We ran optB86b-vdW on bismuth monotelluride [P4/mmm] and found that its calculated band gap is 0.00 eV.
When Fr3K2AgSbP [R3m] is calculated with DFT (PBEsol), the mean electron effective mass is 0.15 electron masses.
When NaLaHf2O6 [P4/mmm] is calculated with MACE-MPA-0 (machine-learned potential), the elastic constant C44 is 61.03 GPa, the Poisson's ratio (Hill average) is 0.301, the longitudinal speed of sound in a polycrystal is 6.153 km/s, the transverse speed of sound in a polycrystal is 3.282 km/s and the elastic Debye temperature is 454.6 K.
When MgNi4Ga3 [R-3m] is calculated with vdW-DF-cx, the density of states within about 0.2 eV of the Fermi level is 0.441 states/eV per atom.
We ran mBJ on CuCd2GaTe4 [Pmn2_1] and found that its mean electron effective mass is 0.14 electron masses.
When NbPbAs [P4/nmm] is calculated with DFT-LDA, the density of states within about 0.2 eV of the Fermi level is 0.523 states/eV per atom.
We ran r2SCAN meta-GGA on MgPbSnTe3 [P3m1] and found that its bulk modulus is 45 GPa.
When SrPt2SnGe [P4/nmm] is calculated with r2SCAN meta-GGA, the volume is 21.2 Å³ per atom.
We ran HSEsol on SrCaPb2Te4 [Cmmm] (remark: doubtful: it includes the strain energy of another functional's geometry) and found that its energy relative to the P2/m order is -24.65 meV/atom.
We ran PET-OMat-S (machine-learned potential) on Zr2RhNiCu2In2 [P-4m2] and found that its lowest optical phonon at the zone centre (negative if imaginary) is 43.11 cm⁻¹.
When YAg2Ga2 [I4/mmm] (under 7.5 GPa) is calculated with DFT (PBEsol), the density of states within about 0.2 eV of the Fermi level is 0.519 states/eV per atom.
We ran PET-MAD-S 1.6 (machine-learned potential) on KLiCrO4 [I-4] and found that its elastic constant C11 is 47.60 GPa, its elastic constant C12 is 24.08 GPa, its elastic constant C13 is 26.12 GPa, its elastic constant C33 is 35.74 GPa and its elastic constant C44 is -48.82 GPa.
We ran PET-OMat-S (machine-learned potential) on Ga5AlP4As2 [Cm] and found that its bulk modulus is 71 GPa.
When Fe3Pt12Al [P4/mmm] (under biaxial strain of +1.5% in the (001) plane) is calculated with MACE-MPA-0 (machine-learned potential), the volume is 15.2 Å³ per atom.
We ran DFT (PBEsol) on MoNi5Si6 [P4mm] and found that its density is 6.523 g/cm³, its mean distance to the nearest neighbour is 2.337 Å, its lattice constant a is 3.132 Å, its lattice constant c is 14.48 Å and its mean distance from the Mo site to its 6 nearest neighbours is 2.510 Å.
When Rb2TeSeS4 [P1] (-2.4% [001] uniaxial strain) is calculated with PET-OMat-S (machine-learned potential), the energy relative to the unstrained cell is 0.618 meV/atom and the uniaxial stress, positive in tension is -0.248 GPa.
When SnAl2C [R-3m] is calculated with HISS, the calculated band gap is 0.00 eV.
We ran DFT (PBEsol) on Cu2InAlO4 [P2/m] (under 1.5 GPa) (remark: without LO-TO splitting) and found that its highest zone-center phonon frequency is 710 cm⁻¹.
When RbTlIn2Cl4 [P2/m] is calculated with PET-OMat-S (machine-learned potential), the volume is 35.0 Å³ per atom.
We ran DFT (PBEsol) on Fe2CrCSn [P4/mmm] and found that its net magnetic moment is 0.57 μB per atom.
When La4SiGe3 [Cm] is calculated with r2SCAN meta-GGA, the volume is 26.8 Å³ per atom.
When TiMo2 [P6_3/mmc] (using the TiCr2 cell parameters) is calculated with r2SCAN meta-GGA, the mean distance to the nearest neighbour is 2.509 Å and the mean distance from the Mo site to its first shell of neighbours is 2.594 Å.
When A-type Y2O3 [P-3m1] (-3% uniaxial strain along [11-20]) is calculated with PET-OMat-S+D3(BJ) (machine-learned potential), the energy relative to the unstrained cell is 2.588 meV/atom and the uniaxial stress, positive in tension is -1.963 GPa.
We ran HSE06 hybrid DFT on Pt2RhCoAl4 [Cmmm] (remark: doubtful: it includes the strain energy of another functional's geometry) and found that its formation energy is -1.00 eV per atom.
We ran r2SCAN meta-GGA on Fr2SnH6 [P-3m1] and found that its elastic constant C13 is 8.49 GPa, its elastic constant C33 is 19.05 GPa, its elastic constant C44 is 10.12 GPa, its Poisson's ratio (Hill average) is 0.242, its longitudinal speed of sound in a polycrystal is 2.296 km/s and its transverse speed of sound in a polycrystal is 1.340 km/s.
When Mn3ZnC2 [P6_3/mmc] (ferromagnetic (11-20) sheets with alternating magnetization) is calculated with HSE06 hybrid DFT, the calculated band gap is 0.00 eV.
We ran DFT (PBEsol) on PbGe2Se3 [P2_1/m] (using the PbSn2Se3 cell parameters) and found that its mean distance to the nearest neighbour is 2.716 Å and its mean distance from the Ge site to its 6 nearest neighbours is 2.943 Å.
When dibarium silicate [P2_1/m] (-3.6% biaxial strain parallel to (100), zero out-of-plane strain) is calculated with DFT (PBEsol), the mean in-plane stress, positive in tension is -5.660 GPa.
When C10H18 [P2_1/c] (under 1 GPa) is calculated with DFT-LDA, the calculated smallest direct gap is 5.941 eV.
When La4SeS3O4 [Cm] (under 4 GPa) is calculated with DFT (PBEsol), the mean electron effective mass is 0.51 electron masses.
We ran r2SCAN meta-GGA on In6AlP5Sb2 [R3m] (+2.4% biaxial strain parallel to (0001), zero out-of-plane strain) and found that its energy relative to the unstrained cell is 13.32 meV/atom and its mean in-plane stress, positive in tension is 3.094 GPa.
When SrCuTeO6 [P-31c] (under biaxial strain of +1.6% in the (0001) plane) is calculated with PBEsol+DMFT, the largest lasting moment of a d shell in the paramagnet is 0.260 μB, the largest instantaneous moment of a d shell is 0.977 μB and the mass enhancement of the quasiparticles is 1.268.